| formula | system | method | remark | change in transition-state energy from the clean surface, with both energies relative to the gas [eV] |
|---|---|---|---|---|
| the reaction H2O2* → OOH* + H* on Rh(111) precovered with 1.9 (Cp) per nm² | 1.57 nm² cell | rev-vdW-DF2 | this method missed its lab check on clean surfaces' barriers; a reactant or product has no intact minimum; the clean surface's value is doubtful; the clean surface's cell may differ in width; further bonds break past the saddle | 0.03 |
| reaction Ru(dmbd)(CO)3* + O* → Ru(CH3C(CH)C(CH2)CH3)(CO)3* + OH* on Ru(10-15) precovered with 5.9 O per nm² | 1.69 nm² cell, dmbd: 2,3-dimethylbutadiene | r2SCAN+rVV10//rev-vdW-DF2 | the same calculation in rev-vdW-DF2 missed its lab check on clean surfaces' barriers; the layer rearranges into a higher form than its reference, and a lower one may exist; the search may have missed a lower arrangement of the layer; the clean surface was searched harder than the layer; only an estimate, as no saddle converged; it binds differently on the clean surface; the clean surface's cell may differ in width | 2.68 |
| dissociation of adsorbed CH3CH(CH3)OH into adsorbed CH3CH(CH3)O and H on Mo(110) with 1.7 preadsorbed ethylbenzene molecules per nm² | 1.75 nm² cell, PhEt: ethylbenzene | rev-vdW-DF2 | this method missed its lab check on clean surfaces' barriers; the search may have missed a lower arrangement of the layer; the clean surface's cell may differ in width | 0.18 |
| the reaction WBr5* → WBr4* + Br* on Si-terminated tetragonal WSi2(112) precovered with 6.4 Cl per nm² | 1.24 nm² cell | optB88-vdW//rev-vdW-DF2 | the same calculation in rev-vdW-DF2 missed its lab check on clean surfaces' barriers; the layer has a lower arrangement that the search missed; the surface itself rearranges; the layer rearranges into a higher form than its reference, and a lower one may exist; may include a further rebuilding of the surface; it binds differently on the clean surface | 2.59 |
| NbSi2(10-12) surface reaction Si2Cl6* → SiCl2SiCl3* + Cl* (Si-terminated slab, 13.7 at./nm² of preadsorbed Si) | 1.53 nm² cell | optB88-vdW//rev-vdW-DF2 | the same calculation in rev-vdW-DF2 missed its lab check on clean surfaces' barriers; the layer has a lower arrangement that the search missed; it binds differently on the clean surface | -0.22 |
| the reaction O2* → 2 O* on Ir(211) precovered with 1.6 hfac per nm² | 1.82 nm² cell, hfac: hexafluoroacetylacetonate | RPBE//rev-vdW-DF2 | the clean surface's value is doubtful; the clean surface's cell may differ in width | -0.26 |
| the reaction SiCl4* → SiCl3* + Cl* on Si-terminated PtSi(011) (axes b < a < c) precovered with 10.1 Pt per nm² | 1.58 nm² cell | optB88-vdW//rev-vdW-DF2 | the same calculation in rev-vdW-DF2 missed its lab check on clean surfaces' barriers; it binds differently on the clean surface | -0.49 |
| reaction Si2H6* → 2 SiH3* on Co/Si-terminated CoSi(100) precovered with 0.6 iPr-dad per nm² | 1.56 nm² cell, iPr-dad: 1,4-diisopropyl-1,4-diazabutadiene | RPBE//rev-vdW-DF2 | the clean surface's value is doubtful; the clean surface's cell may differ in width | 0.03 |
| MoO(ads) → Mo(ads) + O(ads) on Mo3Si(110) (Si termination) with 14.8 Si nm⁻² preadsorbed | 1.35 nm² cell | optB88-vdW//rev-vdW-DF2 | the same calculation in rev-vdW-DF2 missed its lab check on clean surfaces' barriers; the layer has a lower arrangement that the search missed; the barrier may be too high, as the path starts above the reactants' lowest state; the saddle has no imaginary mode on a rigid slab; a lower path, on which other bonds change too, may exist | -0.43 |
| the reaction Ni(CH2CHCH2)2* → Ni(CH2CHCH2)(CH2CCH2)* + H* on Ni-terminated δ-Ni2Si(100) (axes b < a < c) precovered with 22.9 Ni per nm² | 1.05 nm² cell | rev-vdW-DF2 | this method missed its lab check on clean surfaces' barriers; the program warned about an electronic state; the clean surface was searched harder than the layer; only an estimate, as no saddle converged; it binds differently on the clean surface | -0.63 |
| elementary step SiH3CH3* → SiH2CH3* + H* on the Si termination of C54-TiSi2(111) at 8.8 nm⁻² Si precoverage | 1.36 nm² cell | RPBE//rev-vdW-DF2 | it binds differently on the clean surface; the clean surface's value is doubtful | 0.86 |
| H loss from adsorbed Si2H6 to give SiH3SiH2* and H* on the Ni/Si termination of NiSi(111) after preadsorption of 8.6 CO/nm² | 1.16 nm² cell | RPBE//rev-vdW-DF2 | the surface itself rearranges; the layer rearranges into a higher form than its reference, and a lower one may exist; it binds differently on the clean surface; the clean surface's value is doubtful | 1.57 |
| reaction Sc(acac)3* → Sc(CH3C(O)CHC(CH2)O)(acac)2* + H* on Al/Sc-terminated Al3Sc(111) precovered with 2.5 CH3CH(CH2)CH3 per nm² | 2.03 nm² cell, acac: acetylacetonate | rev-vdW-DF2 | this method missed its lab check on clean surfaces' barriers; it binds differently on the clean surface | 0.94 |
| the reaction SiHCl3* → SiHCl2* + Cl* on Si-terminated MnP-type RhSi(011) (axes b < a < c) precovered with 12.6 Si per nm² | 1.58 nm² cell | optB88-vdW//rev-vdW-DF2 | the same calculation in rev-vdW-DF2 missed its lab check on clean surfaces' barriers; the search may have missed a lower arrangement of the layer; the clean surface's value is doubtful; the saddle is mainly another motion than the bond's breaking; it binds differently on the clean surface | 0.26 |